compound & case & method & result \\
\hline
gaseous SiOFBr & name: bromofluorooxosilicon & ωB97X-D3(BJ) & Si–O interatomic distance 1.504 angstrom; Si–F interatomic distance 1.575 angstrom; Si–Br interatomic distance 2.152 angstrom; Br-Si-F bond angle 106 deg; Br-Si-O bond angle 127 deg; F-Si-O bond angle 126 deg \\
second intermediate in the aqueous cleavage of the Si-O bond of Si(OH)F2-OSiH3 (a cluster model of SiO2) by water (helped by NH4⁺) & 3 further explicit waters, etchant at 1 mol/L, associative path; at this point: adduct & B3LYP-D4/C-PCM & Si(central)–O(leaving) bond length 1.676 angstrom \\
the second intermediate in the aqueous cleavage of the Si-O bond of Si(OH)F2-OSi(OH)3 (a cluster model of SiO2) by HF2⁻ with NH4⁺ & 3 further explicit waters, etchant at 1 mol/L, its parts already together, associative path; at this point: adduct & B3LYP-D4/C-PCM & Si(central)–O(leaving) bond length 1.720 angstrom \\
intermediate in the aqueous cleavage of the Si-O bond of Si(OH)2-O in the ring Si(OH)2O(Si(OH)2O)3 (a cluster model of SiO2) by F⁻ & 3 further explicit waters, etchant at 1 mol/L, associative path; at this point: adduct & B3LYP-D4/C-PCM & Si(central)–O(leaving) bond length 1.669 angstrom; new-bond length d(Si–F) 1.752 angstrom; new bond–leaving group bond angle 90 deg \\
intermediate in the aqueous cleavage of the Si-O bond of SiH(SiH3)2-OH (a cluster model of silicon) by HF & 3 further explicit waters, etchant at 1 mol/L, associative path; at this point: adduct & B3LYP-D4/C-PCM & Si(central)–O(leaving) bond length 1.911 angstrom; new-bond length d(Si–F) 1.781 angstrom; new bond–leaving group bond angle 175 deg \\
the second intermediate in the aqueous cleavage of the Si-O bond of SiF2-O in the ring SiF2O(SiH2O) (a cluster model of strained SiO2) by HF & 3 further explicit waters, etchant at 1 mol/L, associative path; at this point: adduct & B3LYP-D4/C-PCM & Si(central)–O(leaving) bond length 1.731 angstrom \\
first intermediate in the cleavage of the Si–O bond of the SiO$_2$ cluster model Si(OH)$_2$F-OSi(OH)$_3$ by H$_2$F$_3$⁻ in water & 3 further explicit waters, etchant at 1 mol/L, associative path; at this point: adduct & B3LYP-D4/C-PCM & Si(central)–O(leaving) bond length 1.663 angstrom \\
first transition state in the aqueous cleavage of the Si-O bond of SiH(SiH3)2-OH (a cluster model of silicon) by HF & 3 further explicit waters, etchant at 1 mol/L, associative path; at this point: Si-F forms and 2 H transfers & B3LYP-D4/C-PCM & Si(central)–O(leaving) bond length 1.770 angstrom; imaginary frequency (absolute value) 431 cm^-1; internuclear distance of the nascent Si–F bond 2.067 angstrom; angle between the incoming and leaving groups at the reaction center 172 deg \\
second transition state in the aqueous cleavage of the Si-O bond of Si(OH)3-OGa(OH)2(H2O) (a cluster model of a silicate of Ga) by HF with H3O⁺ & 3 further explicit waters, etchant at 1 mol/L, its parts already together, associative path; at this point: 2 H transfers & B3LYP-D4/C-PCM & Si(central)–O(leaving) bond length 1.641 angstrom; imaginary frequency (absolute value) 531 cm^-1 \\
intermediate in the aqueous cleavage of the Si-O bond of SiF2-O in the ring SiF2O(SiH2O)4 (a cluster model of SiO2) by HF & 3 further explicit waters, etchant at 1 mol/L, associative path; at this point: adduct & B3LYP-D4/C-PCM & Si(central)–O(leaving) bond length 1.658 angstrom \\
first transition state in the aqueous cleavage of the Si-O bond of Si(CH2NH2)(OH)2-OSiH3 (a cluster model of a low-k film or a silane's monolayer) by acid hydrolysis with H3O⁺ & 3 further explicit waters, etchant at 1 mol/L, associative path; at this point: Si-O forms and 2 H transfers & B3LYP-D4/C-PCM & Si(central)–O(leaving) bond length 1.762 angstrom; imaginary frequency (absolute value) 626 cm^-1; internuclear distance of the nascent Si–O bond 1.810 angstrom; angle between the incoming and leaving groups at the reaction center 177 deg \\
the third transition state in the aqueous cleavage of the Si-O bond of Si(OSiH3)2F-OSiH3 (a cluster model of SiO2) by water (helped by H3PO4) & 3 further explicit waters, etchant at 1 mol/L, associative path; at this point: H transfer & B3LYP-D4/C-PCM & Si(central)–O(leaving) bond length 1.838 angstrom; imaginary frequency (absolute value) 560 cm^-1 \\
transition state of the gas-phase silylation Rh(hfac)(CO)2 + Si2H6 → Rh(SiH3)(CO)2 + SiH3OC(CF3)(CHC(CF3)(O)) & singlet path, step 2 of 2; hfac: hexafluoroacetylacetonate & ωB97X-D3(BJ) & r(Si–O) for the bond made in the reaction 2.05 angstrom; Si–O Mayer BO (bond made in the reaction) 0.46 \\
the third transition state in the aqueous cleavage of the Si-O bond of SiF3-OSi(OSiH3)3 (a cluster model of SiO2) by H3PO4 & 3 further explicit waters, etchant at 1 mol/L, associative path; at this point: Si-O breaks & B3LYP-D4/C-PCM & Si(central)–O(leaving) bond length 2.279 angstrom; imaginary frequency (absolute value) 155 cm^-1 \\
first intermediate in the aqueous cleavage of the Si-O bond of Si(OSiH3)2(OH)-OSiH3 (a cluster model of SiO2) by NH2OH (by its O) & 3 further explicit waters, etchant at 1 mol/L, associative path; at this point: adduct & B3LYP-D4/C-PCM & Si(central)–O(leaving) bond length 1.673 angstrom \\
the first intermediate in the aqueous cleavage of the Si-O bond of SiF3-OH by acid hydrolysis with H3O⁺ & 3 further explicit waters, etchant at 1 mol/L, associative path; at this point: adduct & B3LYP-D4/C-PCM & Si(central)–O(leaving) bond length 1.661 angstrom \\
aqueous Si(CH2SiH3)(OH)2-OSiH3 & before any attack on the bond shown by the dash & B3LYP-D4/C-PCM & Si(central)–O(leaving) bond length 1.630 angstrom \\
Si(NH$_2$)(OH)$_2$–OSiH$_3$ in an aqueous environment & before any attack on the bond shown by the dash & B3LYP-D4/C-PCM & Si(central)–O(leaving) bond length 1.635 angstrom \\
intermediate in the aqueous cleavage of the Si-O bond of Si(OH)2-O in the ring Si(OH)2O(Si(OH)2O)2 (a cluster model of strained SiO2) by F⁻ & 3 further explicit waters, etchant at 1 mol/L, associative path; at this point: adduct & B3LYP-D4/C-PCM & Si(central)–O(leaving) bond length 1.674 angstrom; new-bond length d(Si–F) 1.745 angstrom; new bond–leaving group bond angle 90 deg \\
first intermediate in the aqueous cleavage of the Si-O bond of Si(OH)F2-OSiH3 (a cluster model of SiO2) by water (helped by acetic acid) & 3 further explicit waters, etchant at 1 mol/L, associative path; at this point: adduct & B3LYP-D4/C-PCM & Si(central)–O(leaving) bond length 1.643 angstrom \\
fourth transition state in the aqueous cleavage of the Si-O bond of Si(OSiH3)F2-OSiH3 (a cluster model of SiO2) by water (helped by acetic acid) & 3 further explicit waters, etchant at 1 mol/L, associative path; at this point: Si-O breaks & B3LYP-D4/C-PCM & Si(central)–O(leaving) bond length 2.304 angstrom; imaginary frequency (absolute value) 138 cm^-1 \\
second transition state in the aqueous cleavage of the Si-O bond of Si(OH)3-OH by HF & 3 further explicit waters, etchant at 1 mol/L, associative path; at this point: H transfer & B3LYP-D4/C-PCM & Si(central)–O(leaving) bond length 1.789 angstrom; imaginary frequency (absolute value) 257 cm^-1 \\
the first transition state in the aqueous cleavage of the Si-O bond of Si(OH)3-OTi(OH)3 (a cluster model of a silicate of Ti) by HF2⁻ & 3 further explicit waters, etchant at 1 mol/L, associative path; at this point: Si-F forms and H transfer & B3LYP-D4/C-PCM & Si(central)–O(leaving) bond length 1.633 angstrom; imaginary frequency (absolute value) 189 cm^-1; internuclear distance of the nascent Si–F bond 2.218 angstrom; angle between the incoming and leaving groups at the reaction center 85 deg \\
second transition state in the aqueous cleavage of the Si-O bond of Si(SiH3)3-OH (a cluster model of silicon) by HF2⁻ & 3 further explicit waters, etchant at 1 mol/L, associative path; at this point: Si-O breaks and H transfer & B3LYP-D4/C-PCM & Si(central)–O(leaving) bond length 2.008 angstrom; imaginary frequency (absolute value) 79 cm^-1 \\
the second transition state in the aqueous cleavage of the Si-O bond of Si(OSiH3)F2-OSiH3 (a cluster model of SiO2) by water & 3 further explicit waters, in pure water, associative path; at this point: H transfer & B3LYP-D4/C-PCM & Si(central)–O(leaving) bond length 1.659 angstrom; imaginary frequency (absolute value) 293 cm^-1 \\
fourth transition state in the aqueous cleavage of the Si-O bond of SiF3-OGe(OH)3 (a cluster model of SiGe's oxide) by acid hydrolysis with H3O⁺ & 3 further explicit waters, etchant at 1 mol/L, associative path; at this point: Si-O breaks & B3LYP-D4/C-PCM & Si(central)–O(leaving) bond length 2.197 angstrom; imaginary frequency (absolute value) 109 cm^-1 \\
SiCl(CH$_3$)$_3$ + HCOOH → Si(CH$_3$)$_3$(OCHO) + HCl (gas-phase protonolysis) & - & ωB97X-D3(BJ) & distance between the newly bonded Si and O atoms in the first product 1.72 angstrom; first-product Mayer bond order for the newly created Si–O bond 0.98; Hirshfeld charge of Si in the first product 0.45 e; H–Cl internuclear separation for the new bond in the second-listed product 1.28 angstrom; Mayer's bond order for the new hydrogen-chlorine bond in the second-listed product 0.99 \\
first intermediate in the cleavage of the Si–O bond of the SiO$_2$ cluster model Si(OH)F$_2$-OSiH$_3$ by NH$_2$O⁻ in water & 3 further explicit waters, etchant at 1 mol/L, associative path; at this point: adduct & B3LYP-D4/C-PCM & Si(central)–O(leaving) bond length 1.666 angstrom \\
SiO$_2$ cluster model Si(OH)F$_2$-OSiH$_3$ in the intermediate state of its Si–O bond-breaking reaction with HCl in water & 3 further explicit waters, etchant at 1 mol/L, its parts already together, associative path; at this point: adduct & B3LYP-D4/C-PCM & Si(central)–O(leaving) bond length 1.624 angstrom; new-bond length d(Si–Cl) 2.448 angstrom; new bond–leaving group bond angle 89 deg \\
SiH$_2$Cl$_2$ + HCOOH → SiH$_2$ClOCHO + HCl (gas-phase protonolysis) & - & ωB97X-D3(BJ) & distance between the newly bonded Si and O atoms in the first product 1.69 angstrom; first-product Mayer bond order for the newly created Si–O bond 1.07; Hirshfeld charge of Si in the first product 0.41 e; H–Cl internuclear separation for the new bond in the second-listed product 1.28 angstrom; Mayer's bond order for the new hydrogen-chlorine bond in the second-listed product 0.99 \\
second intermediate in the aqueous cleavage of the Si-O bond of SiH3-OH by HF2⁻ & 3 further explicit waters, etchant at 1 mol/L, associative path; at this point: adduct & B3LYP-D4/C-PCM & Si(central)–O(leaving) bond length 2.044 angstrom; new-bond length d(Si–F) 1.717 angstrom; new bond–leaving group bond angle 178 deg \\
fourth intermediate in the aqueous cleavage of the Si-O bond of Si(OSiH3)2(OH)-OSiH3 (a cluster model of SiO2) by NH3 & 3 further explicit waters, etchant at 1 mol/L, associative path; at this point: adduct & B3LYP-D4/C-PCM & Si(central)–O(leaving) bond length 2.051 angstrom; new-bond length d(Si–N) 1.968 angstrom; new bond–leaving group bond angle 83 deg \\